1. Cl<sub>8</sub>H<sub>2</sub>NaRe (P-1): r2SCAN+rVV10 shifted to the HSE06 gap refractive index at long wavelengths 2.58, electronic permittivity 6.67, refractive index at 589 nm 2.08, birefringence at long wavelengths 1.158, birefringence at 589 nm 0.293, onset of direct absorption at 1 per μm 0.92 eV
2. Ca<sub>3</sub>P<sub>4</sub>Si (Pnma): r2SCAN shifted to the HSE06 gap refractive index at long wavelengths 3.19, electronic permittivity 10.2, refractive index at 589 nm 4.20, birefringence at long wavelengths 0.275, birefringence at 589 nm 1.040, onset of direct absorption at 1 per μm 2.10 eV